First-principles data

Al1 Hf1 Ni1 (No. 189) by r2SCAN meta-GGA -> average DOS within approximately ±0.4 eV of the Fermi level 0.420 states/eV per atom
W2N3 (P63/mmc), C substituting for N (3-fold site), 1 in 24 by rVV10 -> average DOS within approximately ±0.4 eV of the Fermi level 0.410 states/eV per atom
Mo3ReS6Se2 (Pmm2) by GFN1-xTB (tight binding) (remark: doubtful: it relaxed to a cell whose proportions differ from the given one's by over 8%) -> average DOS within approximately ±0.4 eV of the Fermi level 0.251 states/eV per atom
CoNiAs (P-62m), neutral Ni-on-As antisite (next to 3 Co and 6 Ni), 27-atom cell by HISS -> average DOS within approximately ±0.4 eV of the Fermi level 0.186 states/eV per atom, spin polarisation near the Fermi level 19.17 %, net spin magnetisation per cell 9.866 μ_B, maximum site-projected spin moment 2.377 μ_B